First-principles data

Task: estimate the RPBE result for the coincidence interface of Si-terminated CoSi2(111) with N-terminated WC-type TaN(0001) (7:12 supercell match, relative rotation 10.9°, with the strain (-2.2% and -2.2%) applied to TaN) (remark: not checked against measurements; an idealized interface; its electronic or magnetic state is unsure; a lower structure may exist; the clean interface may be only metastable).
Answer: work of cleaving inside the CoSi2, leaving its interfacial layer attached 2.41 J/m^2

Task: estimate the RPBE//r²SCAN+rVV10 result for the reaction O-H* + Si(nPr)(OMe)3 → O-Si(nPr)(OMe)2* + MeOH (first ligand exchange) on alpha-cristobalite SiO2 (101) surface, single silanol coverage 4.9 /nm² (1.63 nm² surface cell) (remark: not checked against measurements).
Answer: E_ads before reaction (negative = bound) -0.08 eV, reaction energy from separated reactants to separated products -0.11 eV, best-site reaction energy including product desorption, from separated reactants to separated products (best of the sites found) 0.00 eV, reaction energy from separated reactants to adsorbed products, before desorption -0.07 eV and desorption energy E_des (gaseous product) -0.04 eV

Q: What does r²SCAN-D4//ωB97X-D3(BJ) give for the gas-phase ion-pair formation e⁻ + SiH2ClBr → SiHClBr⁺ + H⁻ + e⁻ (remark: not checked against measurements)?
A: The reaction threshold energy from thermochemistry at 0 K is 10.79 eV.

Q: What does harmonic transition-state theory on r²SCAN+rVV10//rev-vdW-DF2 give for the reaction Si2H6* → SiH3SiH2* + H* on Si-terminated tetragonal MoSi2(112) precovered with 4.0 N(CH3)2 per nm² (surface cell area 1.24 nm²) (remark: the same calculation in rev-vdW-DF2 missed its lab check on clean surfaces' barriers; the barrier may be too high, as the path starts above the reactants' lowest state; the saddle is mainly another motion than the bond's breaking)?
A: The log10 of the forward rate constant in s⁻¹ at 200 °C is 0.3, the log10 of the forward rate constant in s⁻¹ at 300 °C is 2.1, the log10 of the forward rate constant in s⁻¹ at 400 °C is 3.4, the 300 °C reverse rate constant per site at unit coverages, log10(k/s⁻¹) is -0.6 and the log10 γ (reaction probability per gas-phase collision with the surface, no blocking by the layer, 300 °C) is -10.4.

Task: estimate the rev-vdW-DF2//r²SCAN+rVV10 result for the reaction H2 → H* + H* on Ru(0001), with a full layer of H in fcc hollows (1.01 nm² cell) (remark: r2SCAN+rVV10 missed its lab check on barriers).
Answer: activation energy from the adsorbed state 0.85 eV and ETS − E(separated reactants) 0.80 eV

Task: estimate the transition-state theory on r²SCAN+rVV10 result for the reaction Ru(tmm)(CO)3 → Ru(tmm)(CO)2* + CO (Ru(tmm)(CO)3 = tricarbonyl(trimethylenemethane)ruthenium) at a full inhibitor layer of butanal (bound by butanal → C4H8O*; 0.9 per nm²) on amorphous Si3N4 with 4.3 NH2 and 4.3 NH per nm² (1.16 nm² cell, gas at 10 Pa) (remark: not checked against measurements; its edge-sharing tetrahedra may be unusually reactive; one patch of a glass that a learned potential made; the slab has a lower form; with estimated vibrations).
Answer: Arrhenius activation energy for product desorption into the gas phase at 250 °C 0.28 eV, lg(A/s⁻¹), desorption of the gaseous product, T = 250 °C 14.2 and lg(k_des/s⁻¹) for gaseous product desorption, T = 250 °C 11.5

Task: estimate the ωB97M-V//ωB97X-D3(BJ) (ωB97X-V for some structures) result for an intermediate in the gas-phase ligand-exchange reaction WCl5 + AlH3 → WHCl4 + AlH2Cl (doublet, with both the old and the new bonds, off the path) (remark: not checked against measurements; strong spin-orbit coupling is left out).
Answer: H_rel (298 K, separated reactants as zero) -145.6 kJ/mol

Task: estimate the r²SCAN result for an O atom (bonded to 4 In; 2.89 Å from the defect) at an O vacancy holding one H (charge +1; as H on metal; the missing O was bonded to 3 In; nearest metals In at 2.2 Å, In at 2.2 Å, In at 2.3 Å, In at 3.8 Å and In at 3.8 Å) in amorphous In2O3 (remark: not checked against measurements; a learned potential made the glass; without the cell's charged background, about 0.2 eV higher per unit of positive charge; with the core hole its sign may differ).
Answer: initial-state O 1s core-level binding energy shift relative to the O average in the defect-free film 0.65 eV and initial-state chemical shift of the O 1s XPS binding energy from the same atom's defect-free value -0.01 eV